DFT results

formula & symmetry & system & theory & remark & surface energy [J m-2] \\
\hline
CdS & Pmmn & (010) surface, 6.4 Å film & DFT (LDA) & doubtful: it includes the strain energy of another functional's geometry & 0.39 \\